Computed values

Task: estimate the r2SCAN+U result for monoclinic Co3F4O2 in P21/c, no. 14.
Answer: vibrational Helmholtz energy A_vib at 50 K 58 meV per atom, vibrational Helmholtz energy A_vib at 100 K 57 meV per atom, vibrational Helmholtz energy A_vib at 200 K 48 meV per atom, vibrational Helmholtz energy A_vib at 298 K 31 meV per atom, vibrational Helmholtz energy A_vib at 600 K -60 meV per atom and vibrational Helmholtz energy A_vib at 1000 K -237 meV per atom

Task: estimate the DFT (r2SCAN) result for HfH2S in R3m.
Answer: vibrational Helmholtz energy A_vib at 50 K 124 meV per atom, vibrational Helmholtz energy A_vib at 100 K 123 meV per atom, vibrational Helmholtz energy A_vib at 200 K 116 meV per atom, vibrational Helmholtz energy A_vib at 298 K 103 meV per atom, vibrational Helmholtz energy A_vib at 600 K 39 meV per atom and vibrational Helmholtz energy A_vib at 1000 K -92 meV per atom

Task: estimate the r2SCAN+U result for FeLuO3 orthoferrite.
Answer: vibrational Helmholtz energy A_vib at 50 K 62 meV per atom, vibrational Helmholtz energy A_vib at 100 K 60 meV per atom, vibrational Helmholtz energy A_vib at 200 K 50 meV per atom, vibrational Helmholtz energy A_vib at 298 K 33 meV per atom, vibrational Helmholtz energy A_vib at 600 K -57 meV per atom and vibrational Helmholtz energy A_vib at 1000 K -233 meV per atom

Q: What does DFT (r2SCAN) give for V3GaC in Cmcm?
A: The vibrational Helmholtz energy A_vib at 50 K is 59 meV per atom, the vibrational Helmholtz energy A_vib at 100 K is 57 meV per atom, the vibrational Helmholtz energy A_vib at 200 K is 48 meV per atom, the vibrational Helmholtz energy A_vib at 298 K is 30 meV per atom, the vibrational Helmholtz energy A_vib at 600 K is -63 meV per atom and the vibrational Helmholtz energy A_vib at 1000 K is -243 meV per atom.

Task: estimate the DFT (r2SCAN) result for D019 Ir3Mo.
Answer: vibrational Helmholtz energy A_vib at 50 K 31 meV per atom, vibrational Helmholtz energy A_vib at 100 K 28 meV per atom, vibrational Helmholtz energy A_vib at 200 K 10 meV per atom, vibrational Helmholtz energy A_vib at 298 K -18 meV per atom, vibrational Helmholtz energy A_vib at 600 K -148 meV per atom and vibrational Helmholtz energy A_vib at 1000 K -381 meV per atom

Q: What does DFT (r2SCAN) give for Ca4SbAsO in I4mm?
A: The vibrational Helmholtz energy A_vib at 50 K is 34 meV per atom, the vibrational Helmholtz energy A_vib at 100 K is 30 meV per atom, the vibrational Helmholtz energy A_vib at 200 K is 12 meV per atom, the vibrational Helmholtz energy A_vib at 298 K is -17 meV per atom, the vibrational Helmholtz energy A_vib at 600 K is -147 meV per atom and the vibrational Helmholtz energy A_vib at 1000 K is -379 meV per atom.

Q: What does r2SCAN+rVV10 give for monoclinic Cl2NbS2 in C2/m, no. 12?
A: The vibrational Helmholtz energy A_vib at 50 K is 45 meV per atom, the vibrational Helmholtz energy A_vib at 100 K is 43 meV per atom, the vibrational Helmholtz energy A_vib at 200 K is 29 meV per atom, the vibrational Helmholtz energy A_vib at 298 K is 6 meV per atom, the vibrational Helmholtz energy A_vib at 600 K is -104 meV per atom and the vibrational Helmholtz energy A_vib at 1000 K is -309 meV per atom.

Task: estimate the r2SCAN+rVV10 result for trigonal Cl6IrKMg in P-31c, no. 163.
Answer: vibrational Helmholtz energy A_vib at 50 K 34 meV per atom, vibrational Helmholtz energy A_vib at 100 K 30 meV per atom, vibrational Helmholtz energy A_vib at 200 K 11 meV per atom, vibrational Helmholtz energy A_vib at 298 K -18 meV per atom, vibrational Helmholtz energy A_vib at 600 K -150 meV per atom and vibrational Helmholtz energy A_vib at 1000 K -384 meV per atom

Task: estimate the DFT (r2SCAN) result for trigonal Al2Cs2O7Sb2 in P-3m1, no. 164.
Answer: vibrational Helmholtz energy A_vib at 50 K 64 meV per atom, vibrational Helmholtz energy A_vib at 100 K 60 meV per atom, vibrational Helmholtz energy A_vib at 200 K 46 meV per atom, vibrational Helmholtz energy A_vib at 298 K 24 meV per atom, vibrational Helmholtz energy A_vib at 600 K -81 meV per atom and vibrational Helmholtz energy A_vib at 1000 K -274 meV per atom

Task: estimate the DFT (r2SCAN) result for monoclinic thallium molybdate (Tl2MoO4) in C2, no. 5.
Answer: vibrational Helmholtz energy A_vib at 50 K 48 meV per atom, vibrational Helmholtz energy A_vib at 100 K 41 meV per atom, vibrational Helmholtz energy A_vib at 200 K 16 meV per atom, vibrational Helmholtz energy A_vib at 298 K -18 meV per atom, vibrational Helmholtz energy A_vib at 600 K -161 meV per atom and vibrational Helmholtz energy A_vib at 1000 K -407 meV per atom

Task: estimate the r2SCAN+rVV10 result for Mg3MnTe4 in Pmn21.
Answer: vibrational Helmholtz energy A_vib at 50 K 27 meV per atom, vibrational Helmholtz energy A_vib at 100 K 21 meV per atom, vibrational Helmholtz energy A_vib at 200 K -4 meV per atom, vibrational Helmholtz energy A_vib at 298 K -39 meV per atom, vibrational Helmholtz energy A_vib at 600 K -191 meV per atom and vibrational Helmholtz energy A_vib at 1000 K -452 meV per atom

Q: What does DFT (r2SCAN) give for cubic AlFeHfIr in F-43m, no. 216?
A: The vibrational Helmholtz energy A_vib at 50 K is 38 meV per atom, the vibrational Helmholtz energy A_vib at 100 K is 36 meV per atom, the vibrational Helmholtz energy A_vib at 200 K is 22 meV per atom, the vibrational Helmholtz energy A_vib at 298 K is -2 meV per atom, the vibrational Helmholtz energy A_vib at 600 K is -119 meV per atom and the vibrational Helmholtz energy A_vib at 1000 K is -332 meV per atom.

Q: What does DFT (r2SCAN) give for orthorhombic H2O5Sr3V2 in Immm, no. 71?
A: The vibrational Helmholtz energy A_vib at 50 K is 78 meV per atom, the vibrational Helmholtz energy A_vib at 100 K is 77 meV per atom, the vibrational Helmholtz energy A_vib at 200 K is 68 meV per atom, the vibrational Helmholtz energy A_vib at 298 K is 51 meV per atom, the vibrational Helmholtz energy A_vib at 600 K is -33 meV per atom and the vibrational Helmholtz energy A_vib at 1000 K is -198 meV per atom.

Q: What does DFT (r2SCAN) give for CuCdGaS3 in Cm?
A: The vibrational Helmholtz energy A_vib at 50 K is 36 meV per atom, the vibrational Helmholtz energy A_vib at 100 K is 32 meV per atom, the vibrational Helmholtz energy A_vib at 200 K is 13 meV per atom, the vibrational Helmholtz energy A_vib at 298 K is -15 meV per atom, the vibrational Helmholtz energy A_vib at 600 K is -145 meV per atom and the vibrational Helmholtz energy A_vib at 1000 K is -375 meV per atom.

Task: estimate the DFT (r2SCAN) result for orthorhombic AlMnS4Y in Imma, no. 74.
Answer: vibrational Helmholtz energy A_vib at 50 K 40 meV per atom, vibrational Helmholtz energy A_vib at 100 K 37 meV per atom, vibrational Helmholtz energy A_vib at 200 K 22 meV per atom, vibrational Helmholtz energy A_vib at 298 K -3 meV per atom, vibrational Helmholtz energy A_vib at 600 K -121 meV per atom and vibrational Helmholtz energy A_vib at 1000 K -336 meV per atom

Task: estimate the DFT (r2SCAN) result for orthorhombic Bi3CuS6Sr in Pmc21, no. 26.
Answer: vibrational Helmholtz energy A_vib at 50 K 27 meV per atom, vibrational Helmholtz energy A_vib at 100 K 22 meV per atom, vibrational Helmholtz energy A_vib at 200 K -2 meV per atom, vibrational Helmholtz energy A_vib at 298 K -36 meV per atom, vibrational Helmholtz energy A_vib at 600 K -184 meV per atom and vibrational Helmholtz energy A_vib at 1000 K -439 meV per atom

Task: estimate the DFT (r2SCAN) result for monoclinic Ca3Ce2N6Zr in C2/m, no. 12.
Answer: vibrational Helmholtz energy A_vib at 50 K 53 meV per atom, vibrational Helmholtz energy A_vib at 100 K 51 meV per atom, vibrational Helmholtz energy A_vib at 200 K 41 meV per atom, vibrational Helmholtz energy A_vib at 298 K 22 meV per atom, vibrational Helmholtz energy A_vib at 600 K -74 meV per atom and vibrational Helmholtz energy A_vib at 1000 K -260 meV per atom

Task: estimate the r2SCAN+rVV10 result for chalcopyrite As2MgSn in I-42d, no. 122.
Answer: vibrational Helmholtz energy A_vib at 50 K 32 meV per atom, vibrational Helmholtz energy A_vib at 100 K 27 meV per atom, vibrational Helmholtz energy A_vib at 200 K 7 meV per atom, vibrational Helmholtz energy A_vib at 298 K -24 meV per atom, vibrational Helmholtz energy A_vib at 600 K -160 meV per atom and vibrational Helmholtz energy A_vib at 1000 K -401 meV per atom

Task: estimate the DFT (r2SCAN) result for cubic Al2LiPd in Fm-3m, no. 225.
Answer: vibrational Helmholtz energy A_vib at 50 K 48 meV per atom, vibrational Helmholtz energy A_vib at 100 K 46 meV per atom, vibrational Helmholtz energy A_vib at 200 K 34 meV per atom, vibrational Helmholtz energy A_vib at 298 K 14 meV per atom, vibrational Helmholtz energy A_vib at 600 K -90 meV per atom and vibrational Helmholtz energy A_vib at 1000 K -285 meV per atom

Task: estimate the DFT (r2SCAN) result for monoclinic GeSi3Ti4 in P21/m, no. 11.
Answer: vibrational Helmholtz energy A_vib at 50 K 51 meV per atom, vibrational Helmholtz energy A_vib at 100 K 50 meV per atom, vibrational Helmholtz energy A_vib at 200 K 40 meV per atom, vibrational Helmholtz energy A_vib at 298 K 22 meV per atom, vibrational Helmholtz energy A_vib at 600 K -73 meV per atom and vibrational Helmholtz energy A_vib at 1000 K -257 meV per atom

Task: estimate the DFT (r2SCAN) result for hexagonal AgCuO4Sc2 in P-6m2, no. 187.
Answer: vibrational Helmholtz energy A_vib at 50 K 60 meV per atom, vibrational Helmholtz energy A_vib at 100 K 57 meV per atom, vibrational Helmholtz energy A_vib at 200 K 46 meV per atom, vibrational Helmholtz energy A_vib at 298 K 27 meV per atom, vibrational Helmholtz energy A_vib at 600 K -70 meV per atom and vibrational Helmholtz energy A_vib at 1000 K -254 meV per atom

Task: estimate the DFT (r2SCAN) result for tetragonal AgAl3As2Se2 in P-4m2, no. 115.
Answer: vibrational Helmholtz energy A_vib at 50 K 37 meV per atom, vibrational Helmholtz energy A_vib at 100 K 33 meV per atom, vibrational Helmholtz energy A_vib at 200 K 14 meV per atom, vibrational Helmholtz energy A_vib at 298 K -15 meV per atom, vibrational Helmholtz energy A_vib at 600 K -144 meV per atom and vibrational Helmholtz energy A_vib at 1000 K -374 meV per atom

Q: What does r2SCAN+rVV10 give for monoclinic FGeO3P in P21/c, no. 14?
A: The vibrational Helmholtz energy A_vib at 50 K is 83 meV per atom, the vibrational Helmholtz energy A_vib at 100 K is 81 meV per atom, the vibrational Helmholtz energy A_vib at 200 K is 70 meV per atom, the vibrational Helmholtz energy A_vib at 298 K is 53 meV per atom, the vibrational Helmholtz energy A_vib at 600 K is -34 meV per atom and the vibrational Helmholtz energy A_vib at 1000 K is -201 meV per atom.

Task: estimate the DFT (r2SCAN) result for cubic Ca3Ge4Ir4 in I-43m, no. 217.
Answer: vibrational Helmholtz energy A_vib at 50 K 28 meV per atom, vibrational Helmholtz energy A_vib at 100 K 24 meV per atom, vibrational Helmholtz energy A_vib at 200 K 2 meV per atom, vibrational Helmholtz energy A_vib at 298 K -30 meV per atom, vibrational Helmholtz energy A_vib at 600 K -172 meV per atom and vibrational Helmholtz energy A_vib at 1000 K -420 meV per atom

Q: What does DFT (r2SCAN) give for trigonal GeNa2O6Te in P-31c, no. 163?
A: The vibrational Helmholtz energy A_vib at 50 K is 71 meV per atom, the vibrational Helmholtz energy A_vib at 100 K is 70 meV per atom, the vibrational Helmholtz energy A_vib at 200 K is 63 meV per atom, the vibrational Helmholtz energy A_vib at 298 K is 48 meV per atom, the vibrational Helmholtz energy A_vib at 600 K is -32 meV per atom and the vibrational Helmholtz energy A_vib at 1000 K is -193 meV per atom.

Q: What does r2SCAN+rVV10 give for Dy6FeTe2 in P-62m?
A: The vibrational Helmholtz energy A_vib at 50 K is 17 meV per atom, the vibrational Helmholtz energy A_vib at 100 K is 10 meV per atom, the vibrational Helmholtz energy A_vib at 200 K is -19 meV per atom, the vibrational Helmholtz energy A_vib at 298 K is -61 meV per atom, the vibrational Helmholtz energy A_vib at 600 K is -232 meV per atom and the vibrational Helmholtz energy A_vib at 1000 K is -519 meV per atom.

Q: What does r2SCAN+U give for monoclinic FeLi4O6Sb in C2, no. 5?
A: The vibrational Helmholtz energy A_vib at 50 K is 68 meV per atom, the vibrational Helmholtz energy A_vib at 100 K is 67 meV per atom, the vibrational Helmholtz energy A_vib at 200 K is 61 meV per atom, the vibrational Helmholtz energy A_vib at 298 K is 47 meV per atom, the vibrational Helmholtz energy A_vib at 600 K is -31 meV per atom and the vibrational Helmholtz energy A_vib at 1000 K is -190 meV per atom.

Task: estimate the DFT (r2SCAN) result for Sm2US5 in Pnma.
Answer: vibrational Helmholtz energy A_vib at 50 K 33 meV per atom, vibrational Helmholtz energy A_vib at 100 K 29 meV per atom, vibrational Helmholtz energy A_vib at 200 K 11 meV per atom, vibrational Helmholtz energy A_vib at 298 K -18 meV per atom, vibrational Helmholtz energy A_vib at 600 K -148 meV per atom and vibrational Helmholtz energy A_vib at 1000 K -381 meV per atom

Q: What does DFT (r2SCAN) give for orthorhombic IrO8Ru3 in Immm, no. 71?
A: The vibrational Helmholtz energy A_vib at 50 K is 79 meV per atom, the vibrational Helmholtz energy A_vib at 100 K is 78 meV per atom, the vibrational Helmholtz energy A_vib at 200 K is 73 meV per atom, the vibrational Helmholtz energy A_vib at 298 K is 61 meV per atom, the vibrational Helmholtz energy A_vib at 600 K is -9 meV per atom and the vibrational Helmholtz energy A_vib at 1000 K is -156 meV per atom.

Task: estimate the r2SCAN+U result for orthorhombic BMnO4Pb in Pnma, no. 62.
Answer: vibrational Helmholtz energy A_vib at 50 K 82 meV per atom, vibrational Helmholtz energy A_vib at 100 K 80 meV per atom, vibrational Helmholtz energy A_vib at 200 K 70 meV per atom, vibrational Helmholtz energy A_vib at 298 K 53 meV per atom, vibrational Helmholtz energy A_vib at 600 K -33 meV per atom and vibrational Helmholtz energy A_vib at 1000 K -199 meV per atom

Q: What does DFT (r2SCAN) give for BaAl4 in I4/mmm?
A: The vibrational Helmholtz energy A_vib at 50 K is 36 meV per atom, the vibrational Helmholtz energy A_vib at 100 K is 33 meV per atom, the vibrational Helmholtz energy A_vib at 200 K is 16 meV per atom, the vibrational Helmholtz energy A_vib at 298 K is -10 meV per atom, the vibrational Helmholtz energy A_vib at 600 K is -134 meV per atom and the vibrational Helmholtz energy A_vib at 1000 K is -358 meV per atom.

Q: What does DFT (r2SCAN) give for monoclinic Mg2O8Ti3 in C2/m, no. 12?
A: The vibrational Helmholtz energy A_vib at 50 K is 72 meV per atom, the vibrational Helmholtz energy A_vib at 100 K is 71 meV per atom, the vibrational Helmholtz energy A_vib at 200 K is 64 meV per atom, the vibrational Helmholtz energy A_vib at 298 K is 51 meV per atom, the vibrational Helmholtz energy A_vib at 600 K is -26 meV per atom and the vibrational Helmholtz energy A_vib at 1000 K is -183 meV per atom.